Computed values

## 2D NbOClBr (NbOI2 prototype), Cl top / Br bottom, initialized with a polar distortion and relaxed
r²SCAN+rVV10 results
remark: not checked against measurements
shortest Nb–O bond length for 6-coordinate Nb: 1.82 Å
distance from 6-coordinate Nb to its farthest O neighbor: 2.05 Å
shortest Nb–Cl bond length for 6-coordinate Nb: 2.45 Å
distance from 6-coordinate Nb to its farthest Cl neighbor: 2.55 Å
shortest Nb–Br bond length for 6-coordinate Nb: 2.58 Å
distance from 6-coordinate Nb to its farthest Br neighbor: 2.66 Å

## monolayer NbOI2 in the NbOI2-type structure, at +2% strain along the halogen-bridged axis with the other axis held, uniform polarization reversal at fixed lattice, at the transition state
r²SCAN+rVV10 results
remark: not checked against measurements
shortest Nb–O bond length for 6-coordinate Nb: 1.84 Å
distance from 6-coordinate Nb to its farthest O neighbor: 2.05 Å
shortest Nb–I bond length for 6-coordinate Nb: 2.78 Å
distance from 6-coordinate Nb to its farthest I neighbor: 2.91 Å